| Compound | Space group | Functional | Remark | Result |
|---|---|---|---|---|
| Ca2PbBr6 | C2/m | r2SCAN+D3(BJ) | doubtful | hole effective mass (harmonic mean over directions) 1.503 m_e |
| YScV2O8 | I-4m2 | DFT-LDA | - | hole effective mass (harmonic mean over directions) 4.179 m_e |
| SrLiAs | P6_3/mmc | r2SCAN+rVV10 | - | hole effective mass (harmonic mean over directions) 0.279 m_e |
| Mg3Cd2HgTe6 | P3m1 | r²SCAN | - | hole effective mass (harmonic mean over directions) 0.283 m_e |
| Al4InP3Se3 | Pmm2 | r²SCAN | - | hole effective mass (harmonic mean over directions) 0.930 m_e |
| CdInSbSe | R3m | TASK | - | hole effective mass (harmonic mean over directions) 0.134 m_e |
| Mg4HgO5 | C2/m | GGA-PBEsol | - | hole effective mass (harmonic mean over directions) 2.370 m_e; Hill-averaged shear modulus G_H 72.29 GPa; polycrystalline Young's modulus (Hill) 186.6 GPa; Hill-averaged Poisson ratio 0.291; longitudinal wave speed c_L in a polycrystal 6.384 km s⁻¹ |
| K2PbF2Cl2 | I4/mmm | r2SCAN+rVV10+SOC | - | hole effective mass (harmonic mean over directions) 0.559 m_e |
| Sr6SnS8 | Fm-3m | DFT-LDA | - | hole effective mass (harmonic mean over directions) 0.582 m_e |
| Ca2LaTaO6 | R-3 | r²SCAN | - | hole effective mass (harmonic mean over directions) 2.871 m_e |
| Ti3Pt3Ge2Sn | I-4m2 | r²SCAN | - | hole effective mass (harmonic mean over directions) 0.637 m_e |
| ZnIn2SnSb4 | I-42m | MGGAC | - | hole effective mass (harmonic mean over directions) 0.138 m_e |
| Cd2Mg2S3Se | R3m | SCAN+rVV10 | - | hole effective mass (harmonic mean over directions) 0.497 m_e |
| SnHgS2 | R3m | r²SCAN | - | hole effective mass (harmonic mean over directions) 0.751 m_e; Hill-averaged shear modulus G_H 12.18 GPa; polycrystalline Young's modulus (Hill) 32.53 GPa; Hill-averaged Poisson ratio 0.335; longitudinal wave speed c_L in a polycrystal 2.866 km s⁻¹ |
| K2TiF4Cl2 | C2/m | mBEEF | doubtful | hole effective mass (harmonic mean over directions) 6.363 m_e |
| LiCdCl3 | Pm-3m | GGA-PBEsol | doubtful | hole effective mass (harmonic mean over directions) 0.527 m_e |